First-principles data

BH3 adsorbed on Ru(0001) precovered with 11.8 O per nm² (1.02 nm² cell) was studied in rev-vdW-DF2, where its nearest surface Ru distance from adsorbate B equals 2.16 angstrom, its nearest surface Ru distance from adsorbate H equals 1.75 angstrom and its longest B–H bond in the adsorbed species equals 1.36 angstrom.